Calculated properties

Q: What does r2SCAN meta-GGA give for Zr5NiSn3 (P63/mcm) (face: (1 0 0), rich: Zr)?
A: The surface energy of the most stable (100) termination in the Zr-rich limit is 1.39 J/m^2 and the work function Φ of the lowest-energy (100) surface termination at the Zr-rich limit is 4.32 eV.